Simulation summary

amorphous InGaZnO₄ with a low mass density of 4.75 g cm⁻³, O atom (bonded to 2 In and 1 Ga; 3.35 Å from the defect) at interstitial H (charge +1; as a hydroxyl; nearest metals In at 2.7 Å, In at 2.8 Å, Zn at 2.9 Å, In at 3.2 Å and In at 3.6 Å) by HSE06 on r2SCAN geometries (remark: such values missed their lab check; a learned potential made the glass; includes a lasting rearrangement of the glass; the sign means little, as η is near 1) => electric quadrupole coupling constant C_Q of the O-17 nucleus 3.98 MHz
a-In–Ga–Zn–O with cation ratio In:Ga:Zn = 5:1:6, O atom (bonded to 4 In at 2.06 to 2.44 Å), defect-free, quenched sample 2 by r2SCAN (remark: such values missed their lab check; a learned potential made the glass) => electric quadrupole coupling constant C_Q of the O-17 nucleus -1.30 MHz, asymmetry parameter of the nuclear quadrupole interaction 0.66
a-In–Ga–Zn–O with cation ratio In:Ga:Zn = 1:4:1, O atom (bonded to 1 In and 2 Ga; 2.86 Å from the defect) at an O vacancy holding two H (charge +2; as one H on metal and a hydroxyl; the missing O was bonded to 1 In and 2 Ga; nearest metals Ga at 1.6 Å, Ga at 2.0 Å, In at 2.6 Å, Ga at 3.2 Å and Ga at 3.3 Å) by LAK on r2SCAN geometries (remark: such values missed their lab check; a learned potential made the glass) => electric quadrupole coupling constant C_Q of the O-17 nucleus 5.37 MHz
amorphous In-Ga-Zn oxide (In:Ga:Zn = 10:1:1), O atom (bonded to 2 In and 1 Zn at 1.93 to 2.15 Å), defect-free, quenched sample 3 by LAK on r2SCAN geometries (remark: such values missed their lab check; a learned potential made the glass) => electric quadrupole coupling constant C_Q of the O-17 nucleus 3.19 MHz
a-In–Ga–Zn–O with cation ratio In:Ga:Zn = 2:1:1, O atom (bonded to 3 In and 1 Ga at 1.84 to 2.61 Å), defect-free, quenched sample 3 by LAK on r2SCAN geometries (remark: such values missed their lab check; a learned potential made the glass) => electric quadrupole coupling constant C_Q of the O-17 nucleus 4.42 MHz
a-In–Ga–Zn–O with cation ratio In:Ga:Zn = 2:2:1, O atom (bonded to 2 In, 1 Ga and 1 Zn; 3.67 Å from the defect) at interstitial H (charge +1; as a hydroxyl; nearest metals In at 2.3 Å, Ga at 2.6 Å, In at 2.6 Å, In at 2.7 Å and Ga at 2.9 Å) by LAK on r2SCAN geometries (remark: such values missed their lab check; a learned potential made the glass) => electric quadrupole coupling constant C_Q of the O-17 nucleus -1.35 MHz
a-In–Ga–Zn–O with cation ratio In:Ga:Zn = 2:3:1, O atom (of a hydroxyl; neighbours Zn at 1.96 Å (which has 4 O), In at 2.20 Å (4 O), In at 2.23 Å (6 O); H at 0.992 Å; 0.99 Å from the defect) at interstitial H (charge -1; as a hydroxyl; nearest metals Zn at 2.5 Å, Ga at 2.6 Å, In at 2.8 Å, In at 2.9 Å and In at 3.0 Å) by LAK on r2SCAN geometries (remark: such values missed their lab check; a learned potential made the glass; metals trap two of the electrons, and in HSE06 such forms are almost never as stable as charge +1; includes a lasting rearrangement of the glass) => electric quadrupole coupling constant C_Q of the O-17 nucleus -4.97 MHz, asymmetry parameter of the nuclear quadrupole interaction 0.11
a-GaZnO (Ga:Zn = 5:1), O atom (bonded to 4 Ga; 2.86 Å from the defect) at interstitial H (charge -1; as a hydroxyl; nearest metals Ga at 2.3 Å, Zn at 2.8 Å, Ga at 3.0 Å, Ga at 3.1 Å and Ga at 3.1 Å) by HSE06 on r2SCAN geometries (remark: such values missed their lab check; a learned potential made the glass; metals trap two of the electrons, and in HSE06 such forms are almost never as stable as charge +1) => electric quadrupole coupling constant C_Q of the O-17 nucleus -1.46 MHz
amorphous In-Ga-Zn oxide (In:Ga:Zn = 1:1:4), O atom (bonded to 1 In and 3 Zn; 3.31 Å from the defect) at an O vacancy holding one H (charge +1; as H on metal; the missing O was bonded to 4 Zn; nearest metals Zn at 2.0 Å, Zn at 2.0 Å, Zn at 2.0 Å, Zn at 3.0 Å and Zn at 3.4 Å) by LAK on r2SCAN geometries (remark: such values missed their lab check; a learned potential made the glass) => electric quadrupole coupling constant C_Q of the O-17 nucleus -1.58 MHz
amorphous In-Zn oxide (In:Zn = 1:3), O atom (bonded to 3 In and 1 Zn; 3.85 Å from the defect) at interstitial H (charge -1; as a hydroxyl; nearest metals Zn at 2.2 Å, Zn at 2.4 Å, Zn at 2.4 Å, Zn at 2.4 Å and Zn at 2.4 Å) by HSE06 on r2SCAN geometries (remark: such values missed their lab check; a learned potential made the glass; it may ionize in a larger cell; metals trap two of the electrons, and in HSE06 such forms are almost never as stable as charge +1) => electric quadrupole coupling constant C_Q of the O-17 nucleus 2.26 MHz
amorphous In-Ga-Zn oxide (In:Ga:Zn = 3:1:1), O atom (bonded to 3 In and 1 Ga; 3.31 Å from the defect) at interstitial H (charge +1; as a hydroxyl; nearest metals Ga at 2.6 Å, In at 2.6 Å, In at 2.6 Å, In at 3.0 Å and Zn at 3.2 Å) by r2SCAN (remark: such values missed their lab check; a learned potential made the glass) => electric quadrupole coupling constant C_Q of the O-17 nucleus 2.30 MHz, asymmetry parameter of the nuclear quadrupole interaction 0.55
glassy Ga₂O₃, O atom (bonded to 3 Ga; 3.51 Å from the defect) at an O vacancy holding one H (charge +1; as H on metal; the missing O was bonded to 3 Ga; nearest metals Ga at 1.9 Å, Ga at 2.2 Å, Ga at 2.3 Å, Ga at 3.3 Å and Ga at 3.7 Å) by r2SCAN (remark: such values missed their lab check; a learned potential made the glass) => electric quadrupole coupling constant C_Q of the O-17 nucleus 6.32 MHz, asymmetry parameter of the nuclear quadrupole interaction 0.21